DFT results

DFT-r2SCAN run on Li2NiSn (space group F-43m) finished: net spin moment = 0.00 Bohr magnetons per atom
r²SCAN+rVV10 run on SICl2 (space group C2/m) finished: formation energy per atom = -0.14 eV/atom
HSE06+D3 run on Zn(NH3)2I2 (space group Fmm2) finished: net spin moment = 0.00 Bohr magnetons per atom
DFT-r2SCAN run on Li2NbN2 (space group P6_3/mmc) (remark: the magnetic order is undecided) finished: max. atomic moment = 0.31 μB, μ_0M = 0.00 T, magnitude of the spin polarisation of the Fermi-level density of states = 0.0 %, energetic preference for ferromagnetism over the lowest-lying alternative ordering = -1 meV per magnetic atom
DFT-PBEsol run on wolframite-type ScNbO4 (space group P2/c) finished: total (electronic + ionic) dielectric constant = 26.7
DFT-r2SCAN run on MgAuAl (space group F-43m) finished: lowest principal plasma energy = 7.79 eV, solar absorptivity of a planar surface = 19 %, −ε′/ε″ (633 nm) = 3.39, optical reflectivity at a wavelength of 633 nm = 88 %, visible light transmittance of a film 10 nm thick = 51 %, absolute reflectance anisotropy between polarizations at 633 nm = 0 points
DFT-r2SCAN run on VTcBC (space group Cmcm) finished: theoretical energy gap = 0.00 eV
DFT-r2SCAN run on NbSe2I2 (space group C2/m) finished: hole effective mass in the heaviest direction = 6.53 m0, VB1–VB2 splitting at the VBM = 0.78 eV, smallest splitting between the lowest and next conduction bands near the conduction band minimum = 0.51 eV, closest approach in energy of the top valence band to the next lower band around the VBM = 0.59 eV, avg. in-plane m_h* from r2SCAN = 1.81 m0
r²SCAN+U run on Li6AlCrO4F4 (space group P2/c) finished: ρ_calc = 3.30 g/cm3, energy relative to competing phases = 3 meV per atom
a learned potential, Reuss's bound at 300 K, on a structure that the potential relaxed and DFT didn't run on TbRh2P2 (space group P4/nmm) finished: Reuss-averaged bulk modulus B_R at 300 K (ML potential) = 171.4 GPa
DFT-r2SCAN run on K2ZnSnSe4 (space group I-4) finished: energy relative to competing phases = 12 meV per atom
r²SCAN+rVV10 run on hexagonal LiSrPO4 finished: lowest optical phonon frequency at Γ = -45 cm⁻¹, highest optical phonon frequency for q → 0 including the nonanalytic term = 1137 cm⁻¹
DFT-HSE06 run on RbCuO (space group Pnma) finished: theoretical energy gap = 2.41 eV
DFT-r2SCAN run on InSb2Te (space group R-3m) finished: net spin moment = 0.00 Bohr magnetons per atom
r²SCAN, of the electrons alone, at long wavelengths run on K2AuP (space group Cmcm) finished: optical birefringence = 0.799, refractive index = 2.512
r²SCAN+rVV10 run on LiCoAs (space group P4/nmm) finished: ρ_calc = 5.64 g/cm3, energy relative to competing phases = 9 meV per atom, atomisation energy per atom = 3.68 eV/atom, DOS at the Fermi level = 0.59 per eV per atom
DFT-r2SCAN run on double perovskite Cs2NaSbCl6 finished: ρ_calc = 3.30 g/cm3, energy relative to competing phases = -1 meV per atom, atomisation energy per atom = 3.08 eV/atom
DFT-r2SCAN run on MgAlSi (space group P-62m) finished: formation energy per atom = -0.01 eV/atom
DFT-r2SCAN run on CaGeP2S6 (space group Pc) finished: mean atomic volume = 22.4 A^3/atom
DFT-r2SCAN run on Gd2IrPtH4 (space group Amm2) (remark: the magnetic order is undecided) finished: net spin moment = 1.81 Bohr magnetons per atom
DFT-r2SCAN run on AuPb2 (space group Pa-3) finished: ρ_calc = 11.94 g/cm3, energy relative to competing phases = 62 meV per atom, atomisation energy per atom = 3.04 eV/atom, DOS at the Fermi level = 0.58 per eV per atom
DFT-r2SCAN run on Ti6PbSb (space group Pm-3) finished: ρ_calc = 6.98 g/cm3, energy relative to competing phases = -3 meV per atom, atomisation energy per atom = 4.48 eV/atom, DOS at the Fermi level = 1.01 per eV per atom
DFT-HSE06 run on Sn5S2Br6 (space group C2/m) finished: theoretical smallest direct band-gap energy E_g,dir = 2.06 eV
DFT-r2SCAN run on Hf3Al2 (space group P4_2/mnm) finished: net spin moment = 0.00 Bohr magnetons per atom
r²SCAN+rVV10 run on HfBeB (space group P63/mmc) finished: ρ_calc = 9.83 g/cm3, atomisation energy per atom = 6.28 eV/atom, DOS at the Fermi level = 0.314 per eV per atom
DFT-r2SCAN run on LiNiZnSb (space group F-43m) finished: formation energy per atom = -0.23 eV/atom
r²SCAN+D3 run on (HF)(NF3) (space group Cmc21) finished: formation energy per atom = -0.91 eV/atom
DFT-r2SCAN run on WTe2 (space group P-6m2) finished: hole effective mass in the heaviest direction = 3.28 m0, VB1–VB2 splitting at the VBM = 2.51 eV, smallest splitting between the lowest and next conduction bands near the conduction band minimum = 0.78 eV, closest approach in energy of the top valence band to the next lower band around the VBM = 1.75 eV, avg. in-plane m_h* from r2SCAN = 0.49 m0
DFT-r2SCAN run on Ca2Al4TeSe7 (space group Pm) finished: theoretical smallest direct band-gap energy E_g,dir = 3.25 eV
phonons alone in r²SCAN, at 300 K run on Sc3Be8Si2P6 (space group P-3m1) finished: r2SCAN electron mean free path at 300 K = 11.7 nm
DFT-PBEsol run on AgTeSe (space group P-3m1) finished: theoretical energy gap = 0.00 eV
r²SCAN with spin-orbit coupling run on LuAgPo2 (space group P3m1) finished: ΔE_valley (VBM, r2SCAN) = 0.000 meV